NbTaN2 (No. 174); PET-MAD-S 1.6 (machine-learned potential); formation energy: -1.31 eV/atom
moganite (SiO2); SevenNet-l3i5 (machine-learned potential); formation energy: -2.79 eV/atom; vs expt.: SiO2 (alpha, P3121): formation enthalpy = -910.94 kJ/mol (298 K)
ZnMn3N (No. 221); r2SCAN (remark: not the ground state; doubtful: it includes the strain energy of another functional's geometry); formation energy: -0.28 eV/atom
PbAlLa (No. 109); rev-vdW-DF2; formation energy: -0.37 eV/atom
Ti2ZrPb3O9 (No. 99); LDA (remark: doubtful: it includes the strain energy of another functional's geometry); formation energy: -2.58 eV/atom
HfSeTe (No. 187); SevenNet-l3i5 (machine-learned potential) (remark: doubtful: it includes the strain energy of another functional's geometry); formation energy: -0.96 eV/atom
Sn2TiZrSe8 (No. 10); vdW-DF-cx; formation energy: -0.80 eV/atom
MoWV2O8 (No. 187); rev-vdW-DF2; formation energy: -2.17 eV/atom
MnLi2Sn (Fm-3m); PBE; formation energy: -0.04 eV/atom
YScSi2O7 (No. 5); PBE; formation energy: -3.15 eV/atom
ReNBr (No. 187); r2SCAN (remark: doubtful: it includes the strain energy of another functional's geometry); formation energy: 0.60 eV/atom
SnCP2H5I3 (No. 38); PBE; formation energy: 0.01 eV/atom
Cs2K3LiO2Te (P-4m2); r2SCAN; formation energy: -1.27 eV/atom
Pb2Si4C5Ge (No. 156); PBE (remark: doubtful: it includes the strain energy of another functional's geometry); formation energy: 0.35 eV/atom
BiAsTe2 (No. 156); r²SCAN+rVV10; formation energy: -0.08 eV/atom
tetragonal ZrSrO3; MACE-MPA-0 (machine-learned potential); formation energy: -3.39 eV/atom; vs expt.: ZrSrO3 (Pnma): formation enthalpy = -1778.2 kJ/mol, or -3.686 eV/atom (298 K)
TiTa5C2N4 (No. 8); r2SCAN (remark: doubtful: it includes the strain energy of another functional's geometry); formation energy: -1.06 eV/atom
ZrHf2O6 (No. 164); AM05 (remark: doubtful: it includes the strain energy of another functional's geometry); formation energy: -3.52 eV/atom
Al2Ga3N2Sb3 (No. 160); PBE; formation energy: 0.02 eV/atom
MnMgS2 (No. 115); r²SCAN+rVV10; formation energy: -1.44 eV/atom
Ag3Cu3Sn2 (Pmm2); r2SCAN; formation energy: 0.10 eV/atom
MnMgCaO4 (No. 42); PBEsol; formation energy: -2.26 eV/atom
Pb3S2Se (No. 139); PBE; formation energy: -0.54 eV/atom
BaNCSCl (No. 11); PBE; formation energy: -1.16 eV/atom
NbWSi2 (No. 71); r2SCAN; formation energy: -0.03 eV/atom
TiZn2GeO6 (No. 146); PBE; formation energy: -1.93 eV/atom
SnGe2 (Pnnm); PBEsol (remark: doubtful: it includes the strain energy of another functional's geometry); formation energy: 0.26 eV/atom
Zn2PI (No. 156); r²SCAN+D3(BJ) (remark: doubtful: it includes the strain energy of another functional's geometry); formation energy: -0.43 eV/atom
ZrCaNa2O4 (No. 1); MACE-MPA-0+D3(BJ) (machine-learned potential); formation energy: -2.84 eV/atom
SnSeTe (No. 156); PET-OMat-S (machine-learned potential) (remark: doubtful: it includes the strain energy of another functional's geometry); formation energy: -0.17 eV/atom
W3NbSe8 (No. 25); r2SCAN (remark: doubtful: it includes the strain energy of another functional's geometry); formation energy: -0.68 eV/atom
In2B3NAs4 (No. 160); PBE; formation energy: 0.22 eV/atom